Calculated properties

With transition-state theory on r2SCAN+rVV10, we obtain for the reaction [C4H10O2Si]H* + HfCp(NMe2)3 → [C4H10O2Si]Hf(C5H5)(NMe2)2* + HNMe2 (HfCp(NMe2)3 = (cyclopentadienyl)tris(dimethylamido)hafnium) at a full inhibitor layer of butyltrihydroxysilane (bound by Si(nBu)(OH)3 + H* → SiC4H11O2* + H2O; 2.8 per nm²) on amorphous SiO2 with 4.1 OH per nm² (1.45 nm² cell, gas at 10 Pa) (remark: not checked against measurements; from a constrained structure, not a true saddle; one patch of a glass that a learned potential made; the slab has a lower form; the true top may be higher; with estimated vibrations) a log10 of the net turnover frequency in s⁻¹ at 150 °C, neglecting competing reactions of -2.3, a log10 of the net turnover frequency in s⁻¹ at 250 °C, neglecting competing reactions of -2.9 and a log10 of the net turnover frequency in s⁻¹ at 350 °C, neglecting competing reactions of -3.2.
With transition-state theory on r2SCAN+rVV10, we obtain for the reaction N-H* + Hf(NMe2)4 → N-Hf(NMe2)3* + HNMe2 (Hf(NMe2)4 = tetrakis(dimethylamido)hafnium) at a full inhibitor layer of butylamine (bound by BuNH2 → C4H11N*; 1.7 per nm²), less one molecule per cell, on a-Si3N4 surface bearing 4.3 NH2 groups and 4.3 NH groups per nm² (1.16 nm² cell, gas at 10 Pa) (remark: not checked against measurements; its edge-sharing tetrahedra may be unusually reactive; one patch of a glass that a learned potential made; the slab has a lower form; with estimated vibrations) a log10 of the net turnover frequency in s⁻¹ at 150 °C, neglecting competing reactions of 4.1, a log10 of the net turnover frequency in s⁻¹ at 250 °C, neglecting competing reactions of 3.5 and a log10 of the net turnover frequency in s⁻¹ at 350 °C, neglecting competing reactions of 2.1.
With transition-state theory on r2SCAN+rVV10, we obtain for the reaction Ru(EtCp)2 → C14H17Ru* + H* (by C-H scission; Ru(EtCp)2 = bis(ethylcyclopentadienyl)ruthenium) at a full inhibitor layer of 3-hexyne (bound by hexyne → C6H9* + ½ H2; 3.2 per nm²) on bare Ru(0001) surface (1.57 nm² cell, gas at 10 Pa) (remark: not checked against measurements; an unconfirmed saddle; assumes that the H is carried off; with estimated vibrations) a log10 of the net turnover frequency in s⁻¹ at 150 °C, neglecting competing reactions of -12.5, a log10 of the net turnover frequency in s⁻¹ at 250 °C, neglecting competing reactions of -10.4 and a log10 of the net turnover frequency in s⁻¹ at 350 °C, neglecting competing reactions of -9.0.
Calculations on the reaction [C6H5N]H* + Hf(MeCp)2Me(OMe) → [C6H5N]Hf(MeCp)2(OMe)* + CH4 (Hf(MeCp)2Me(OMe) = methoxo(methyl)bis(methylcyclopentadienyl)hafnium) at a full inhibitor layer of aniline (bound by aniline → C6H6N* + ½ H2; 2.0 per nm²) on bare W(110) surface (1.48 nm² cell, gas at 10 Pa) with transition-state theory on optB88-vdW//r2SCAN+rVV10 (remark: not checked against measurements; a spectator ligand has slipped on or left its metal; with estimated vibrations) yield a log10 of the net turnover frequency in s⁻¹ at 150 °C, neglecting competing reactions of -4.4, a log10 of the net turnover frequency in s⁻¹ at 250 °C, neglecting competing reactions of -4.4 and a log10 of the net turnover frequency in s⁻¹ at 350 °C, neglecting competing reactions of -4.3.